DFT results

Compound; Symmetry; System; Functional; Surface energy [J/m²]
(0001)-oriented Al2Ni2Zn surface; No. 164; NM calculation; r2SCAN; 1.8
(111)-oriented GaLa3 surface; No. 221; -; r2SCAN; 0.8
(114)-oriented B2CIr2La surface; No. 139; -; r2SCAN; 1.9
(001)-oriented BiClMgO2 surface; No. 11; -; r2SCAN+rVV10; 0.4